Calculated properties

We ran HSE06 on r2SCAN geometries on an O atom (bonded to 1 In, 2 Ga and 1 Zn; to 1 In, 1 Ga and 2 Zn without the defect; 3.98 Å from the defect) at an O vacancy (charge +2; the missing O was bonded to 2 In and 1 Ga; nearest metals In at 2.0 Å, Ga at 2.1 Å, Ga at 2.5 Å, In at 2.7 Å and Ga at 3.3 Å) in amorphous InGaZnO4 (cooled at 3 K/ps) (remark: such values missed their lab check; a learned potential made the glass) and found that its ¹⁷O C_Q is 3.08 MHz.

When an In atom (bonded to 5 O; to 6 O without the defect; 3.64 Å from the defect) at two interstitial H from a split H2 (charge 0; as one H on metal and a hydroxyl; the metals nearest to either H are In at 1.8 Å, In at 2.6 Å, In at 2.6 Å, In at 2.6 Å and In at 2.7 Å) in amorphous oxide with a metal composition of In:Ga:Zn = 4:1:1 is calculated with HSE06 on r2SCAN geometries (remark: such values missed their lab check, which had only other elements; a learned potential made the glass), the C_Q(¹¹⁵In) is -139 MHz.

We ran G0W0@ωB97X-D3(BJ)//ωB97X-D3(BJ) on gaseous Si(NH2)(NMe2)3 (name: aminotris(dimethylamino)silane) (remark: not checked against measurements) and found that its EB of occupied level 16 (numbered from the HOMO, degenerate levels grouped) is 20.9 eV, its EB of occupied level 17 (numbered from the HOMO, degenerate levels grouped) is 22.7 eV, its EB of occupied level 18 (numbered from the HOMO, degenerate levels grouped) is 26.2 eV, its EB of occupied level 19 (numbered from the HOMO, degenerate levels grouped) is 27.2 eV and its EB of occupied level 20 (numbered from the HOMO, degenerate levels grouped) is 27.8 eV.

When polar o-ZrO2 co-doped with cation-site La (6.25%) and anion-site Cl (3.12%) (stress-free, one quasi-random Zr30La2O62Cl2 cell) is calculated with DFT-LDA (remark: not checked against measurements), the bulk modulus (Voigt–Reuss–Hill average) is 196 GPa and the Hill shear modulus, GH is 98 GPa.

When vacancy-mediated migration of K in B2 Ta1 (P6/mmm) (on Ta's site, paired with a vacancy of Ta) is calculated with PBEsol on r2SCAN geometries (remark: not checked against measurements; activation energies built on it missed their lab check), the barrier to migration parallel to the (001) plane is 6.72 eV, the upper bound on the 3D migration barrier is 8.91 eV and the E_saddle,max (solute hops) − E_min (solute–vacancy pair) is 3.77 eV.

We ran r2SCAN meta-GGA on Ge1 Ni1 (Pnma) (MnP-type structure, axes b < a < c, in shear on (101) along [010], other stresses relaxed) (remark: the structure may change to another form before the highest stress) and found that its strain along the plane normal under 21% shear is -2.0 %, its strain along the plane normal under 21.4% shear is -2.4 %, its strain along the plane normal under 22.8% shear is -4.0 % and its strain along the plane normal under 24.5% shear is -4.1 %.

We ran r2SCAN on HSE06 geometries on the (N_O–La_Hf) defect complex in monoclinic HfO2 (charge -1, spin 1/2, on the O site with 4 Hf at a mean 2.20 Å, about C1 symmetry) (remark: this charge is never the stable one) and found that its net unpaired spin on all hafnium atoms combined is -0.01 electrons, its net unpaired spin on all lanthanum atoms combined is 0.05 electrons, its net unpaired spin on all nitrogen atoms combined is 0.78 electrons and its net unpaired spin on all oxygen atoms combined is 0.17 electrons.

We ran HSE06 ΔSCF on r2SCAN geometries on a Zn atom (neighbours O at 1.94, 1.94, 1.99 and 2.15 Å; nearest metal Ga at 2.98 Å) in amorphous oxide with a metal composition of In:Ga:Zn = 1:3:2 (defect-free, quenched sample 8) (remark: not checked against measurements; a learned potential made the glass) and found that its zinc 2p core-level binding energy minus its mean value in the film without defects is 0.08 eV.

We ran DD-PBE0 on HSE06 geometries on the (Ta_Hf–Al_Hf) defect complex in Hf1 O4 Zr1 (Pc) (polar orthorhombic phase, Hf and Zr in alternate (001) planes, charge +1, spin 1/2, about C1 symmetry, nucleus: Ta with 7 O at 1.92 to 2.28 Å, part of the defect, 4.18 Å from the atom with the most spin) (remark: transition-metal guests' couplings missed their lab check; the PAW potential made test molecules' isotropic parts too large; the isotropic part lacks core polarization) and found that its A_iso(¹⁸¹Ta) is -0.02 MHz.

We ran r2SCAN meta-GGA on the (V_Al–Ca_Al) defect complex in Al1 N1 (net spin 2 μB at charge +2 and 1 μB at charge +1) (remark: the same atoms are lower as another defect) and found that its configuration-coordinate difference ΔQ between the q = +2 and q = +1 equilibrium geometries is 1.22 amu^½ Å and its max. atomic displacement, +2/+1 is 0.13 Å.

We ran PBE0-D3(BJ) on r2SCAN+rVV10 geometries on the reaction Ge-Ge + NH3 → Ge-NH2 + H-Ge of one molecule with one Ge-Ge bond in GeSe (amorphous) (at one 2.6 Å bond picked as typical, with the attacked Ge bonded to 3 Se and 1 Ge, and the leaving Ge to 2 Se and 1 Ge at angles of 94° and 103° to the bond) (remark: the same calculation in r2SCAN+rVV10 missed its lab check on reaction energies; a learned potential made the glass; the attacked bond doesn't fully break) and found that its E(product) − E(empty glass) − E(free molecule) is 1.60 eV.

When interstitial Ga near the interface of amorphous SiO2 on amorphous InGaZnO4 (model 2) (2.3 Å into the amorphous SiO2 from interface 2, bonded to 4 O at charge +3, bonded to 1 O at charge +1) is calculated with HSE06 hybrid DFT (remark: one site in one model), the net spin moment, q = +1 is 0.00 Bohr magnetons, the Ga–O bond length, the shortest bond of the Ga atom, in charge state +1 is 2.050 Å and the IAO charge of the Ga atom, charge state +1 is 0.52 e.

We ran r2SCAN + transition-state theory on interstitial hydrogen in amorphous indium zinc oxide (In:Zn = 1:3) (153-atom sample no. 6) (remark: a learned potential made the glass; not checked against measurements) and found that its kinetic isotope effect for diffusion, DH/DD, at 200 °C is 1.7.

We ran r2SCAN meta-GGA on the Li_Be defect in wurtzite BeO (net spin 2 μB at charge +1 and 1 μB at charge 0) (remark: one charge would lose its carrier to a band; depends on the cell's size; from an extrapolated curve; such values missed their lab check) and found that its Franck–Condon shift dFC in charge state +1, from the geometry of charge state 0 is 0.40 eV and its Huang–Rhys factor on the q = +1 potential energy surface, starting from the q = 0 structure is 3.4.

We ran r2SCAN meta-GGA on an In atom (bonded to 5 O; 3.05 Å from the defect) at an O vacancy with one H 2.9 Å away (charge -1; as H on metal; the missing O was bonded to 1 In and 2 Ga; the metals nearest to the vacant site are Ga at 1.4 Å, Ga at 1.6 Å, In at 2.2 Å, Ga at 2.8 Å and Ga at 3.5 Å) in amorphous oxide with a metal composition of In:Ga:Zn = 2:3:1 (remark: such values missed their lab check, which had only other elements; a learned potential made the glass; metals trap two of the electrons, and in HSE06 such forms are almost never as stable as charge +1; the sign means little, as η is near 1) and found that its C_Q(¹¹⁵In) is -153 MHz and its electric-field-gradient (EFG) asymmetry η is 0.98.

When C on Al's site next to C on O's site in α-Al2O3 (R-3c) (charge 0, C1 symmetry, atom: one of the defect's two C, with 1 C, 3 Al and 2 O as neighbours) is calculated with r2SCAN meta-GGA, the largest eigenvalue of the on-site force-constant matrix (all other atoms held fixed) is 52.6 eV/Å², the second-largest eigenvalue of the single-atom Hessian (all other atoms frozen) is 18.3 eV/Å² and the on-site force constant along the softest direction (all other atoms fixed) is 10.2 eV/Å².

We ran r2SCAN meta-GGA on an O vacancy with added Cl near the interface of Al2O3 on cation-terminated In0.5Ga0.5As(001) (0.1 Å into the In0.5Ga0.5As from interface 1, the upper cation-terminated (001) face of In0.5Ga0.5As against Al2O3) (remark: one site in one model; one charge is only metastable; includes a wider rearrangement of the stack; its depth differs with its charge; the same calculation in HSE06 missed its lab check) and found that its energy of the +1/0 transition level relative to the valence-band edge of In0.5Ga0.5As is 0.78 eV, its energy of the +1/-1 transition level relative to the valence-band edge of In0.5Ga0.5As is 0.33 eV and its energy of the 0/-1 transition level relative to the valence-band edge of In0.5Ga0.5As is -0.11 eV.

When the Re_Y defect in YAG (Y3Al5O12) (Ia-3d) (with the pure elements as reservoirs) is calculated with HSE06 hybrid DFT (remark: a hybrid suits this metal reservoir poorly; not checked against measurements), the formation energy at the VBM for charge state -1 is 14.61 eV and the formation energy at the VBM for charge state -2 is 20.39 eV.

We ran r2SCAN meta-GGA on lanthanum interstitial in amorphous Al3O3N (charge +3, mean over cells) (remark: not checked against measurements; a learned potential made the glass) and found that its barrier to diffuse 10 Å from its lowest-energy site is 4.71 eV.

When the removal of one surface atom as SiBr4(g) on initially bare Si(100), with buckled dimers (p(2×2)), after adsorbing 5.1 HBr per nm² (1.18 nm² cell) is calculated with RPBE//r2SCAN+rVV10 (remark: not checked against measurements; a rebuilt layer, which a real surface needn't reach; an upper bound), the removal energy of the most easily removed site found, with surface species providing any ligands is 1.95 eV.

When a single Fe atom adsorbed on Ta(100) is calculated with r2SCAN+rVV10 (remark: this method missed its lab check on barriers; functionals disagree on its spin), the lowest hopping diffusion barrier is 1.269 eV.

When the reaction C2H2(g) → C2H2* (addition to dangling bonds; one C atom bonds to each site) at two top atoms that face each other across a trough (bare Ge and bare Ge) on Si(110) with H termination away from the reaction site (1.25 nm² cell) is calculated with rev-vdW-DF2//r2SCAN+rVV10 (remark: r2SCAN+rVV10 missed its lab check on barriers; a lower path may exist), the Ea from the adsorbed state is 0.07 eV, the ETS − E(separated reactants) is -0.07 eV, the reverse barrier height Eb,rev is 2.06 eV and the overall kinetic barrier (largest cumulative energy climb between any state and a later one) is 0.07 eV.

We ran binary-encounter-Bethe (BEB) theory on G0W0 levels//ωB97X-D3(BJ) on gaseous Nb(vinyl)F4 (name: tetrafluoro(vinyl)niobium) (remark: not checked against measurements) and found that its electron-impact TICS at 12 eV is 0.109 Å², its electron-impact TICS at 15 eV is 0.705 Å², its electron-impact TICS at 20 eV is 3.05 Å², its electron-impact TICS at 30 eV is 7.27 Å², its electron-impact TICS at 50 eV is 11.4 Å² and its electron-impact TICS at 70 eV is 12.9 Å².

When a Si atom (bonded to 3 O at 1.63 to 1.65 Å and 1 Si at 2.47 Å; 1.4 Å from the defect's centre; 5.9 Å into the amorphous SiO2 from the other interface) at an O vacancy (charge 0; 5.6 Å into the amorphous SiO2 from the interface) in a stack of SiO2/Si0.5Ge0.5(001) strained to Si is calculated with HSE06 hybrid DFT (remark: one small model of the interface; the alloy is an ordered stand-in), the ground-state intrinsic atomic orbital (IAO) charge on the silicon atom is 1.39 e.